According to r2SCAN+rVV10, Sr6Ge5N2 [Pmmn, no. 59] has a K0 of 51 GPa.
According to r2SCAN meta-GGA, Sc2Os3Al [P63/mmc, no. 194] has a K0 of 204 GPa.
At the r2SCAN meta-GGA level, ordered KIn0.5Ga0.5Sn2 [Cc, no. 9] shows a K0 of 36 GPa.
At the r2SCAN meta-GGA level, MgGa12O19 [R-3, no. 148] shows a K0 of 187 GPa.
At the r2SCAN+U level, Mn4Ti3Ge5O20 [P-1, no. 2] shows a K0 of 140 GPa.
According to r2SCAN meta-GGA, WReB4 [Pmma, no. 51] has a K0 of 339 GPa.
According to r2SCAN meta-GGA, Sc2BS [R-3m] has a K0 of 108 GPa.
At the GGA-PBEsol level, Nb2IrAl3 [P63/mmc] shows a K0 of 185 GPa.